Computed values

With PBEsol on r²SCAN geometries, we obtain for Al on Zr's site (3.1 Å into the orthorhombic Hf0.5Zr0.5O2 from the electrode's outer plane that the polarization points towards; nearest its centre are Al at 0.0 Å, O at 1.8 Å and O at 1.8 Å) in a stack of W(001)/orthorhombic Hf0.5Zr0.5O2/W(001) stack with 6.0 extra O atoms per nm² (remark: atoms' shifts narrowly missed their lab check; one small model of the interface; the stack has a lower, rebuilt form) an initial-state Zr 3d binding-energy shift caused by the defect (one atom 3.5 Å from the defect's centre, the higher in value of 2 sorts there) of 0.23 eV, an initial-state Zr 3d binding-energy shift caused by the defect (one atom 3.6 Å from the defect's centre) of 0.14 eV and an initial-state Hf 4f binding-energy shift caused by the defect (one atom 3.6 Å from the defect's centre) of 0.12 eV.
With PBEsol on HSE06 geometries, we obtain for an O vacancy (charge -2; 1.8 Å into the orthorhombic Hf0.5Zr0.5O2 from the interface; nearest its centre are Zr at 1.8 Å, Hf at 1.8 Å and Zr at 2.1 Å) in a stack of o-Hf0.5Zr0.5O2(100) on a-SiO2 (remark: atoms' shifts narrowly missed their lab check; one small model of the interface; the alloy is an ordered stand-in) an initial-state Zr 3d binding-energy shift caused by the defect (one atom 1.8 Å from the defect's centre) of -0.77 eV, an initial-state Hf 4f binding-energy shift caused by the defect (one atom 1.8 Å from the defect's centre) of -0.86 eV, an initial-state Zr 3d binding-energy shift caused by the defect (one atom 2.1 Å from the defect's centre) of -1.26 eV, an initial-state O 1s binding-energy shift caused by the defect (one atom 2.5 Å from the defect's centre, the lower in value of 2 sorts there) of -0.23 eV, an initial-state O 1s binding-energy shift caused by the defect (one atom 2.5 Å from the defect's centre, the higher in value of 2 sorts there) of 0.02 eV and an initial-state O 1s binding-energy shift caused by the defect (one atom 2.6 Å from the defect's centre) of -0.10 eV.